Task: estimate the r2SCAN result for orthorhombic PdCdO2 in Pmna.
Answer: volumetric mass density 7.43 g/cm^3, energy above the lowest-energy combination of other phases 47 meV per atom and E_coh 3.59 eV atom⁻¹

Q: What does r2SCAN+rVV10 give for orthorhombic Zn3HgS4 in Pmn2_1?
A: The volumetric mass density is 5.26 g/cm^3, the energy above the lowest-energy combination of other phases is 18 meV per atom and the E_coh is 3.02 eV atom⁻¹.

Q: What does r2SCAN give for tetragonal Al2CaSi2 in I4/mmm?
A: The volumetric mass density is 2.64 g/cm^3, the energy above the lowest-energy combination of other phases is 117 meV per atom, the E_coh is 3.97 eV atom⁻¹ and the density of states at the Fermi level is 0.28 per eV per atom.

Q: What does r2SCAN give for tetragonal ReTiHf in P4/nmm?
A: The volumetric mass density is 12.93 g/cm^3, the energy above the lowest-energy combination of other phases is 115 meV per atom and the density of states at the Fermi level is 0.83 per eV per atom.

Task: estimate the r2SCAN+D4 result for monoclinic BiLiBr4 in C2/m.
Answer: volumetric mass density 4.86 g/cm^3 and energy above the lowest-energy combination of other phases 18 meV per atom

Q: What does r2SCAN+rVV10 give for tetragonal HgCsBrCl2 in P4/mmm?
A: The volumetric mass density is 5.18 g/cm^3, the energy above the lowest-energy combination of other phases is 16 meV per atom, the E_coh is 2.51 eV atom⁻¹ and the density of states at the Fermi level is 0.07 per eV per atom.

In the lab, RhBi2 (arsenopyrite, P21/c) shows a density of 11.86 g/cm³ (298 K).
Task: estimate the r2SCAN+rVV10 result for RhBi2 in P-1.
Answer: volumetric mass density 11.34 g/cm^3, energy above the lowest-energy combination of other phases 20 meV per atom, E_coh 3.85 eV atom⁻¹ and density of states at the Fermi level 0.18 per eV per atom

Q: What does r2SCAN give for SrPd2Zn3 in Cmcm?
A: The volumetric mass density is 7.23 g/cm^3, the energy above the lowest-energy combination of other phases is 23 meV per atom, the E_coh is 2.94 eV atom⁻¹ and the density of states at the Fermi level is 0.37 per eV per atom.

Task: estimate the r2SCAN result for rhombohedral Ga3Ru4Zr in R-3m.
Answer: volumetric mass density 10.14 g/cm^3, energy above the lowest-energy combination of other phases 10 meV per atom, E_coh 5.41 eV atom⁻¹ and density of states at the Fermi level 0.70 per eV per atom

Task: estimate the r2SCAN result for orthorhombic Sn4AuCs3 in Pmmn.
Answer: volumetric mass density 5.07 g/cm^3, energy above the lowest-energy combination of other phases -44 meV per atom and E_coh 2.74 eV atom⁻¹

In experiments on GaLiGe2Se6 (orthorhombic, Fdd2), the density is 4.384 g/cm³ (93 K, X-ray density).
Q: What does r2SCAN give for monoclinic GaLiGe2Se6 in Cc?
A: The volumetric mass density is 4.25 g/cm^3, the energy above the lowest-energy combination of other phases is 12 meV per atom and the E_coh is 3.33 eV atom⁻¹.

Q: What does r2SCAN give for orthorhombic Ca2BiO6As in Cmc2_1?
A: The volumetric mass density is 5.20 g/cm^3, the energy above the lowest-energy combination of other phases is -28 meV per atom and the E_coh is 4.94 eV atom⁻¹.

Q: What does r2SCAN give for monoclinic Zr6C5 in C2/m?
A: The volumetric mass density is 6.39 g/cm^3, the energy above the lowest-energy combination of other phases is -15 meV per atom, the E_coh is 7.53 eV atom⁻¹ and the density of states at the Fermi level is 0.23 per eV per atom.

Q: What does r2SCAN give for monoclinic In15PtIr32B32 in C2/m?
A: The volumetric mass density is 13.91 g/cm^3, the energy above the lowest-energy combination of other phases is 16 meV per atom, the E_coh is 6.07 eV atom⁻¹ and the density of states at the Fermi level is 0.24 per eV per atom.

Q: What does r2SCAN give for orthorhombic TaRbB2O6 in Pmn2_1?
A: The volumetric mass density is 4.56 g/cm^3, the energy above the lowest-energy combination of other phases is -8 meV per atom and the E_coh is 6.59 eV atom⁻¹.

Task: estimate the r2SCAN result for hexagonal W5N6 in P6_3/mcm.
Answer: volumetric mass density 14.36 g/cm^3, energy above the lowest-energy combination of other phases 172 meV per atom, E_coh 6.58 eV atom⁻¹ and density of states at the Fermi level 0.02 per eV per atom

Task: estimate the r2SCAN+rVV10 result for tetragonal Pd8Si in I4/mmm.
Answer: volumetric mass density 11.31 g/cm^3, energy above the lowest-energy combination of other phases 78 meV per atom, E_coh 4.69 eV atom⁻¹ and density of states at the Fermi level 1.10 per eV per atom

Task: estimate the r2SCAN result for Ti2NbMo2 in I4/mmm.
Answer: volumetric mass density 7.64 g/cm^3, energy above the lowest-energy combination of other phases 42 meV per atom, E_coh 5.46 eV atom⁻¹ and density of states at the Fermi level 0.90 per eV per atom

Task: estimate the r2SCAN+U result for Mn2FeReO6 in P21/c.
Answer: volumetric mass density 6.90 g/cm^3 and energy above the lowest-energy combination of other phases 58 meV per atom

Task: estimate the r2SCAN+rVV10 result for tetragonal CdNaRbO2 in I-4m2.
Answer: volumetric mass density 4.64 g/cm^3, energy above the lowest-energy combination of other phases 99 meV per atom and E_coh 3.05 eV atom⁻¹

Q: What does r2SCAN+rVV10 give for cubic HgEu3O in Pm-3m?
A: The volumetric mass density is 9.12 g/cm^3, the energy above the lowest-energy combination of other phases is 11 meV per atom, the E_coh is 3.66 eV atom⁻¹ and the density of states at the Fermi level is 1.26 per eV per atom.

Q: What does r2SCAN+rVV10 give for Ir3Te8 in R-3?
A: The volumetric mass density is 9.85 g/cm^3, the energy above the lowest-energy combination of other phases is 1 meV per atom, the E_coh is 4.19 eV atom⁻¹ and the density of states at the Fermi level is 0.31 per eV per atom.

Task: estimate the r2SCAN result for Er2(SeO3)3 in P-1.
Answer: volumetric mass density 5.70 g/cm^3 and energy above the lowest-energy combination of other phases -172 meV per atom

Q: What does r2SCAN+rVV10 give for monoclinic GaCd2AgTe2S2 in Cm?
A: The volumetric mass density is 5.18 g/cm^3, the energy above the lowest-energy combination of other phases is 147 meV per atom and the E_coh is 2.93 eV atom⁻¹.